Computed values

At the PBEsol level, hexagonal Y<sub>3</sub>Ni<sub>2</sub>PdAl<sub>3</sub> (No. 174) shows a density of states within about 0.4 eV of the Fermi energy of 0.693 states/eV per atom and an excess enthalpy over a mechanical mixture of P-62m YNiAl and P-62m YPdAl of -6.731 meV/atom.
According to optB88-vdW, monoclinic Pt<sub>2</sub>GeSi (No. 6) has a density of states within about 0.4 eV of the Fermi energy of 0.271 states/eV per atom.
According to PBEsol, trigonal InGa<sub>2</sub>Bi<sub>3</sub> (No. 156) has a density of states within about 0.4 eV of the Fermi energy of 0.135 states/eV per atom, an arithmetic mean of the Voigt and Reuss shear moduli of 17.60 GPa, a Young's modulus (Voigt–Reuss–Hill average) of 46.04 GPa, an elastic tensor component C<sub>11</sub> of 65.55 GPa, an elastic tensor component C<sub>12</sub> of 28.54 GPa and an elastic tensor component C<sub>13</sub> of 24.89 GPa.
According to PBE, the point defect N<sub>i</sub><sup>0</sup> in rhombohedral HfZrCN (No. 160) (periodic cell with 28 atoms) has a density of states within about 0.4 eV of the Fermi energy of 0.233 states/eV per atom.
According to r2SCAN, a neutral Si vacancy in SrSi2 (R-3m) (36-atom cell) has a density of states within about 0.4 eV of the Fermi energy of 0.246 states/eV per atom.
According to BLYP, NiAs-type CrTe has a density of states within about 0.4 eV of the Fermi energy of 0.465 states/eV per atom, a spin polarization around the Fermi energy of 91.40 % and a max. atomic spin moment m<sub>s</sub> of 4.118 μB. In experiments on it, the ordered moment is 2.45 μB (NiAs type, for Cr).
According to AM05, Ca3AuN (Pm-3m) has a density of states within about 0.4 eV of the Fermi energy of 0.507 states/eV per atom.
At the r2SCAN level, the point defect v<sub>Si</sub><sup>0</sup> (5-fold site) in tetragonal BaPtSi<sub>3</sub> (No. 107) (periodic cell with 25 atoms) shows a density of states within about 0.4 eV of the Fermi energy of 0.309 states/eV per atom.
According to PBEsol, tetragonal CoNiAl<sub>2</sub> (No. 123) has a density of states within about 0.4 eV of the Fermi energy of 0.553 states/eV per atom, a spin polarization around the Fermi energy of 0.82 %, an arithmetic mean of the Voigt and Reuss shear moduli of 71.89 GPa, a Young's modulus (Voigt–Reuss–Hill average) of 190.0 GPa, an excess enthalpy over a mechanical mixture of Pm-3m CoAl and Pm-3m NiAl of 20.14 meV/atom and a Poisson's ratio (Hill) of 0.322.
According to PBEsol, the point defect v<sub>Cu</sub><sup>0</sup> in tetragonal W<sub>2</sub>NiCuAl<sub>4</sub> (No. 123) (periodic cell with 32 atoms) has a density of states within about 0.4 eV of the Fermi energy of 0.775 states/eV per atom.
At the r2SCAN level, the point defect S<sub>Se</sub> in tetragonal Zr<sub>2</sub>As<sub>3</sub>Se (No. 99) (1 out of 4) shows a density of states within about 0.4 eV of the Fermi energy of 0.209 states/eV per atom.
According to PBE, C15 TaV2 (Fd-3m) (remark: doubtful) has a density of states within about 0.4 eV of the Fermi energy of 1.005 states/eV per atom.
At the r2SCAN level, the point defect v<sub>S</sub><sup>0</sup> (next to 3 Ta) in hexagonal WTaS<sub>4</sub> (No. 187) (periodic cell with 24 atoms) shows a density of states within about 0.4 eV of the Fermi energy of 0.218 states/eV per atom.
At the PBEsol level, the point defect W<sub>Ta</sub> in rhombohedral ZrTaC<sub>2</sub> (No. 166) (x_W = 25%) shows a density of states within about 0.4 eV of the Fermi energy of 0.296 states/eV per atom.
According to r2SCAN, the point defect v<sub>Ni</sub><sup>0</sup> in tetragonal CoNiCuAl (No. 119) (periodic cell with 32 atoms) has a density of states within about 0.4 eV of the Fermi energy of 0.635 states/eV per atom, a spin polarization around the Fermi energy of -43.43 %, a total magnetization of the cell of 14.11 μB and a max. atomic spin moment m<sub>s</sub> of 1.578 μB.
According to PBEsol, cubic Laves phase SrPd<sub>2</sub> has a density of states within about 0.4 eV of the Fermi energy of 0.458 states/eV per atom.